Crystal; Space group; System; Method; Remark; Result
hydrogenated a-Si containing 10 atomic percent hydrogen (represented by H12Si108); -; reaction Si-Si + CH3OH → Si-OCH3 + H-Si of one molecule with one Si-Si bond, at one 2.47 Å bond picked for a low transition state, with the attacked Si bonded to 4 Si, and the leaving Si to 4 Si at angles of 102°, 104° and 135° to the bond, in the product; r2SCAN+rVV10; a learned potential made the glass; "distance between the attacked and leaving Si atoms 3.31 Å; distance between the attacked Si and the O of the molecule 1.69 Å; distance between the O of the molecule and the transferred H 2.36 Å; d(Si_leaving–H_transferred) 1.50 Å"
V_O near the a-ZrO2/a-Al2O3 interface; -; 5.2 Å into the amorphous Al2O3 from interface 1, total charge 0, reaction: the O vacancy + H2 → 2 H on its cations; r²SCAN; "one path at one site in one model; not checked against measurements"; "forward activation energy 0.51 eV; back-reaction barrier, E_b,rev 2.07 eV; energy difference between final and initial states, E_f − E_i -1.56 eV"
reaction Rh(acac)(cod)* + O* → Rh(cod)* + CH3C(O)2CHC(CH3)O* on Rh(111) precovered with 7.6 O per nm²; -; 1.57 nm² cell, acac: acetylacetonate, cod: 1,5-cyclooctadiene; rev-vdW-DF2; "this method missed its lab check on clean surfaces' barriers; the layer rearranges into a higher form than its reference, and a lower one may exist; the layer has a lower arrangement that the search missed; the barrier may be too high, as the path starts above the reactants' lowest state; the search may have missed a lower arrangement of the layer; the barrier may be too low, as DFT didn't follow the whole path; DFT didn't follow the whole path"; activation barrier with respect to the separately adsorbed reactants 1.74 eV
amorphous SiO2 with a surface OH density of 4.1 nm⁻²; -; "band of the bend of OH bonded to Si (the highest in wavenumber of 3 such; one mode per cell) at the reacting site after the step O-H* + O-MoOCl3* → (O)2MoOCl2* + HCl (earlier: MoOCl4 binds at O-H and loses Cl as HCl), cell area 1.5 nm²"; PBEsol; "not checked against measurements; one small patch, and a learned potential made the glass; another conformer than in r2SCAN+rVV10; the product may have lower forms"; IR band intensity per simulation cell (electric field along the surface normal) 26 km/mol
amorphous indium zinc oxide with an atomic In:Zn ratio of 2:1; -; "O atom (bonded to 4 In; 2.63 Å from the defect) at an O vacancy (charge 0; the missing O was bonded to 3 In and 1 Zn; nearest metals In at 1.2 Å, In at 2.2 Å, In at 2.4 Å, Zn at 2.6 Å and In at 3.6 Å)"; r²SCAN; "not checked against measurements; a learned potential made the glass; it may ionize in a larger cell; with the core hole its sign may differ"; "O 1s binding energy shift without final-state effects, relative to the O average in the defect-free film 0.44 eV; O 1s binding energy shift without final-state effects, relative to the same atom in the absence of the defect 0.53 eV"
amorphous gallium zinc oxide with an atomic Ga:Zn ratio of 1:1; -; "O atom (bonded to 1 Ga and 2 Zn; 3.57 Å from the defect) at interstitial H (charge +1; as a hydroxyl; nearest metals Zn at 2.4 Å, Ga at 2.4 Å, Zn at 2.4 Å, Ga at 2.6 Å and Zn at 3.0 Å)"; r²SCAN; "not checked against measurements; a learned potential made the glass; without the cell's charged background, about 0.2 eV higher per unit of positive charge; with the core hole its sign may differ"; "O 1s binding energy shift without final-state effects, relative to the O average in the defect-free film -0.30 eV; O 1s binding energy shift without final-state effects, relative to the same atom in the absence of the defect 0.43 eV"
LaCl3(10-10) surface; -; reaction La* + 3 Cl* + Htfac(g) → La vacancy + LaCl2(tfac)(g) + HCl(g) (tfac = trifluoroacetylacetonate) at a top La atom (originally bonded to 8 Cl), 1.96 nm² surface cell; ωB97M-V//r2SCAN+rVV10; r2SCAN+rVV10 missed its lab check on which materials etch; overall reaction energy per removed atom 4.76 eV
RuAl; Pm-3m, #221; H_i-O_i defect pair, CsCl-type structure, 108-site supercell, separation 2.30 Å, 1 shared host neighbour, H with 2 Ru and 2 Al neighbours, O with 2 Al and 2 Ru neighbours; r²SCAN; not checked against measurements; pair binding energy (positive when binding is favorable) 0.024 eV
bare TiN(100) surface; -; "C atom (bonded to 3 H and C; one of 4 alike) of intact adsorbed Hf(NEtMe)4, adsorption density 0.56 nm⁻²"; r2SCAN on r2SCAN+rVV10 geometries; "the hole is probably overscreened in this small cell; a charge-transfer final state, so the main line may lie higher"; "final-state partial charge on C from Bader analysis, including the charge of the core hole -1.15 e; Bader electron gain ΔN of the adsorbate in response to core ionization (overestimates the transferred charge) 0.67"
gaseous W(CO)(NO); -; name: carbonyl(nitrosyl)tungsten; binary-encounter-Bethe (BEB) theory on G0W0 levels//ωB97X-D3(BJ); not checked against measurements; "total electron ionization cross section at 8 eV 0.126 Å²; total electron ionization cross section at 10 eV 1.19 Å²; total electron ionization cross section at 12 eV 2.36 Å²; total electron ionization cross section at 15 eV 3.83 Å²; total electron ionization cross section at 20 eV 6.55 Å²; total electron ionization cross section at 30 eV 10.2 Å²"
Ge interstitial in a-Si2N2O; -; E_F = E_CBM − E_g/2; DD-PBE0 on r2SCAN geometries; "not checked against measurements; a learned potential made the glass; no lower charge was tried; the guest binds to a flaw of the glass in some cells"; thermodynamically stable charge state 0.00 e
H/Si0.5Ge0.5(100)-(2×1) at a coverage of one H on each dimer atom; -; etch step H2O2(g) → H2O (near the surface, with no covalent bond to it) + O (on the site's neighbour Si and a further Ge), with the surface's Si-Ge parted (the first reaction of H2O2 near the Si-Si back bond of (*Ge)(*GeH)(*Si)SiH), near the site: one Si that starts bonded to Si at 2.36, Si at 2.36, Si at 2.39 and Ge at 2.41 Å, 1.22 nm² cell; rev-vdW-DF2//r2SCAN+rVV10; "r2SCAN+rVV10 missed its lab check on barriers; another bond may react more easily; one random arrangement of the alloy"; "ΔE‡ relative to the adsorbed reactants 0.52 eV; transition-state energy relative to the separated reactants 0.24 eV; back-reaction barrier 4.18 eV; ΔE‡_overall (maximum of E_j − E_i with state j after state i) 0.52 eV"
gaseous B(OMe); -; name: methoxoboron; G0W0@ωB97X-D3(BJ)//ωB97X-D3(BJ); -; "negative of the energy of occupied level 1 relative to vacuum, counted from the highest, degenerate levels grouped 9.4 eV; negative of the energy of occupied level 2 relative to vacuum, counted from the highest, degenerate levels grouped 13.4 eV; negative of the energy of occupied level 3 relative to vacuum, counted from the highest, degenerate levels grouped 13.8 eV; negative of the energy of occupied level 4 relative to vacuum, counted from the highest, degenerate levels grouped 17.2 eV; negative of the energy of occupied level 5 relative to vacuum, counted from the highest, degenerate levels grouped 19.1 eV"
cleavage of the Si–O bond by H3PO4 in water for the Si(OH)3-OSi(OH)3 cluster model of SiO2; -; associative attack at 1 molar etchant, with 6 more water molecules included explicitly; ωB97M-V/SMD//B3LYP-D4; this method missed its lab check; "E_el(reactant complex) − E_el(separated reactants) -80.4 kJ mol⁻¹; electronic energy of TS1 (Si–O bond formation) relative to the isolated reactants -35.7 kJ mol⁻¹; electronic energy of the intermediate adduct with respect to the isolated reactants -45.1 kJ mol⁻¹; electronic energy of the second transition state (Si–O bond breaking with hydrogen transfer) with respect to the isolated reactants -12.6 kJ mol⁻¹; electronic energy of the product complex relative to the isolated reactants -61.6 kJ mol⁻¹"
NbSi2; P6_222, #180; Ag solute, chemical-potential range limited by precipitation of the pure elements or by vacancies forming spontaneously, without other compounds as competing phases; PBEsol on r2SCAN geometries; not checked against measurements; "Q_int (equilibrium, Nb-rich, from the most stable site) 4.35 eV; Q_int (equilibrium, Si-rich, from the most stable site) 3.93 eV"
phosphorus atom replacing chlorine in a free-standing BiOCl monolayer; -; -; HSE06; "the same atoms are lower as another defect; such sites, shapes and spins missed their lab check"; "N_↑ − N_↓ (q = +2) 0.0 Bohr magnetons; nearest-neighbour P–O distance in charge state +2 1.62 Å; Bader net charge on phosphorus in charge state +2 1.36 e; N_↑ − N_↓ (q = 0) 0.0 Bohr magnetons; nearest-neighbour P–O distance in charge state 0 1.77 Å; Bader net charge on phosphorus in charge state 0 -0.01 e"
zincite (ZnO); -; sulfur substituting for oxygen complexed with an oxygen vacancy, charge 0, Cs symmetry, local vibrational mode: the 3rd highest of 3, in a phonon gap; PBEsol at r2SCAN's lattice; its lab check passed, but had no case like this; harmonic vibrational wavenumber 336 1/cm
rhombohedral LaAlO3; -; vanadium substituting for aluminum, defect charge of +2; r²SCAN; -; "O Bader charge averaged over 6 atoms located 1.9 Å from the center of the defect -1.32 e; La Bader charge averaged over 8 atoms located 3.4 Å from the center of the defect 2.16 e; Al Bader charge averaged over 2 atoms located 3.8 Å from the center of the defect 2.52 e"
amorphous Ga-Zn oxide (Ga:Zn = 2:1); -; "O atom (bonded to 2 Ga and 1 Zn; 3.81 Å from the defect) at interstitial H (charge +1; as a hydroxyl; nearest metals Ga at 2.3 Å, Zn at 2.4 Å, Ga at 2.5 Å, Ga at 2.5 Å and Zn at 2.6 Å)"; LAK on r2SCAN geometries; "such values missed their lab check; a learned potential made the glass"; ¹⁷O C_Q 4.98 MHz
the gas-phase ligand exchange CoCp2 + Al(CH3)3 → Co(CH3)Cp + Al(CH3)2Cp; -; -; r2SCAN-D4//ωB97X-D3(BJ); not checked against measurements; quartet-path TS enthalpy at 298 K, elementary step 1 of 2, from separated reactants 53.7 kJ mol⁻¹
outward H diffusion at Mo3Si(110) (Si-terminated); -; the weakest-bound atom of a 10.3 H atoms/nm² adlayer (7 per cell), others kept on the surface, from its most stable site 2.15–4.3 Å deep to its most stable site within 2.15 Å below the surface, tunnelling neglected; BEEF-vdW + harmonic transition-state theory on rescaled rev-vdW-DF2 geometries and vibrations; not checked against measurements; "base-10 logarithm of the rate constant in s⁻¹ at 200 °C 10.0; base-10 logarithm of the rate constant in s⁻¹ at 300 °C 10.6; base-10 logarithm of the rate constant in s⁻¹ at 400 °C 11.0"
W2C; P-31m; F trapped at a vacancy of C, the lowest of the inequivalent C sites, F next to 6 W and 1 C, including the vacancy's formation, F taken from F2 gas, removed C referred to the pure element; RPBE on rescaled r2SCAN geometries; not checked against measurements; "dissolution energy neglecting zero-point vibrations 0.68 eV; solution energy E_sol with r²SCAN ZPE 0.71 eV"
parallel bilayer of MoSi2N4 in AbBcBbA AbBcBbA stacking; -; biaxial strain ε = +4%, site order: bottom to top, uppercase = anion; rev-vdW-DF2; not checked against measurements; "energy relative to AbBcBbA BcCaCcB stacking 72.78 meV per unit cell; spacing of the atomic planes bounding the van der Waals gap 3.557 Å"
rearranged amorphous Si3N4 with NH2 and NH groups; -; one impact of a neutral 35 eV Ar atom, 0° incidence, aimed 0.1 Å from the midpoint of the widest opening between the uppermost atoms, line of flight 1.87 Å from a H atom lying 2.1 Å beneath the top and 0.54 Å from a N atom lying 3.1 Å beneath the top, T_slab = 0 K, depths below the topmost host atom (negative above); r2SCAN molecular dynamics; "one trajectory, not a mean; a learned potential made the glass"; "distance between the projectile and the closest atom at time 293.9 fs 2.59 Å; distance between the projectile and the closest atom at time 349.9 fs 3.48 Å"
AlN(0001) with 3 F per 4 outermost Al atoms; -; reaction Al(OCH3)2* + F* + CH3OH(g) → Al(OCH3)3* + HF(g) at a top Al atom (originally bonded to 3 N and 3 F), 1.33 nm² surface cell; HSE06-D3(BJ)//r2SCAN+rVV10; "not checked against measurements; a state may be metastable; the polar slab has an unscreened field"; ΔE of ligand uptake 0.02 eV
4H-SiC; P63mc; Mg on Si's site next to P on C's site, on the quasi-cubic site of C and the quasi-cubic site of Si, net spin 3 μB at charge +2 and 2 μB at charge +1; HISS; "the spin is unsure; this method missed its lab check"; "ε(2+/+) − E_v 0.30 eV; E_c − ε(2+/+) 3.38 eV"
Al0.25Ga0.75N(0001)–Al2O3 interface structure; -; "N atom (bonded to 2 Al at 1.89 to 2.15 Å and 2 Ga at 1.94 to 1.96 Å; 3.2 Å from the defect's centre; 0.8 Å into the Al0.25Ga0.75N from the interface at the N face (000-1) of Al0.25Ga0.75N) at an N dangling bond (backed by three Al) (charge 0; spin moment 1 μB; 1.3 Å into the Al0.25Ga0.75N from the interface at the N face (000-1) of Al0.25Ga0.75N) in a stack"; r2SCAN ΔSCF on HSE06 geometries; "atoms' shifts narrowly missed their lab check; one small model of the interface; the glass has partly ordered; the mean of any spin-split line"; ΔE_B(N 1s) with respect to the mean E_B inside the Al0.25Ga0.75N without the defect -0.39 eV
hydroxylated monoclinic HfO2(-111) slab carrying 2.3 bridging and 2.3 terminal OH groups per square nanometer; -; "band of the bend of OH bonded to two Hf (the lower in wavenumber of 2 such; one mode per cell) at the reacting site before the step O-H* + Ru(EtCp)(dmpd) → O-Ru(EtCp)* + Hdmpd (dmpd = 2,4-dimethylpentadienyl), cell area 1.3 nm²"; rev-vdW-DF2; such values missed their lab check in r2SCAN+rVV10; ω_harm 947 1/cm
rutile GeO2; -; palladium substituting for germanium, charge -1, spin 1/2, about C2h symmetry, nucleus: O with 3 Ge at 1.84 to 1.90 Å, 4.4 Å from the atom with the most spin, mean of 2 alike; PBEsol on HSE06 geometries; -; "isotropic ¹⁷O hyperfine constant A_iso -26.5 MHz; anisotropic part b of the ¹⁷O hyperfine interaction (A∥ = a_iso + 2b) -2.36 MHz; C_Q(¹⁷O) 7.41 MHz; N↑ − N↓ in the atom's Voronoi cell 0.016 electrons"
gaseous TiCpBr; -; name: bromo(cyclopentadienyl)titanium; G0W0@ωB97X-D3(BJ)//ωB97X-D3(BJ); not checked against measurements; "negative of the energy of occupied level 1 relative to vacuum, counted from the highest, degenerate levels grouped 7.0 eV; negative of the energy of occupied level 2 relative to vacuum, counted from the highest, degenerate levels grouped 7.8 eV; negative of the energy of occupied level 3 relative to vacuum, counted from the highest, degenerate levels grouped 9.6 eV; negative of the energy of occupied level 4 relative to vacuum, counted from the highest, degenerate levels grouped 10.1 eV; negative of the energy of occupied level 5 relative to vacuum, counted from the highest, degenerate levels grouped 10.1 eV; negative of the energy of occupied level 6 relative to vacuum, counted from the highest, degenerate levels grouped 10.8 eV"
Si(110) with adsorbed H covering the rest of the surface; -; band of the P-H stretch of PH2 bonded to Ge (2 modes per cell) at the reacting site after the step PH3(g) → PH2* + H* (at two bonded surface atoms (bare Ge and bare Ge)), cell area 1.3 nm²; rev-vdW-DF2; "not checked against measurements; the product may have lower forms"; IR band intensity per simulation cell (electric field along the surface normal) 0.3 km/mol
H-covered Ge(110) with one adatom bound to each topmost Ge; -; "etch step F2(g) → F (on a further Ge) + F (on a further H), with the surface's Ge-Ge and Ge-H parted, which frees HF, with the surface's Ge-Ge formed (the first reaction of F2 near the Ge-Ge back bond of (*Ge)(*GeH)GeF2; once the site has reacted with 1 HF), 1.36 nm² surface cell"; RPBE//r2SCAN+rVV10; "r2SCAN+rVV10 missed its lab check on barriers; another bond may react more easily; the saddle may be that of another motion"; "ΔE‡ relative to the adsorbed reactants -0.02 eV; transition-state energy relative to the separated reactants 0.01 eV; back-reaction barrier 5.17 eV; ΔE‡_overall (maximum of E_j − E_i with state j after state i) 0.04 eV"